InGaZnO4 in a low-density amorphous state at 5.53 g/cm³, O atom (bonded to 1 In, 1 Ga and 2 Zn; 3.54 Å from the defect) at interstitial H (charge -1; as a hydroxyl; nearest metals Zn at 2.6 Å, In at 2.8 Å, Ga at 2.9 Å, Ga at 2.9 Å and In at 3.1 Å) by LAK on r2SCAN geometries (remark: such values missed their lab check; a learned potential made the glass; it may ionize in a larger cell; metals trap two of the electrons, and in HSE06 such forms are almost never as stable as charge +1) → ¹⁷O NMR quadrupolar coupling parameter C_Q 3.20 MHz